At the hybrid DFT (HSE06) level, a two-dimensional structure of UO2F2 shows an ionization potential of 10.3 eV. At the HSE06+D3 level, a two-dimensional structure of Bi2ScSbTe6 (space group Pm) (layer number N = 1) (remark: doubtful) shows an ionization potential of 5.6 eV. According to DFT (r2SCAN), the (0 1 0) surface plane of CaAl2O4 (calcium aluminum oxide) (space group P21/m) (9.4 Å thick layer) has an ionization potential of 5.6 eV. At the WC level, the (100) surface of Mg2Cd3Se2Te3 (space group I-4m2) (8.9 Å film) shows an ionization potential of 5.7 eV.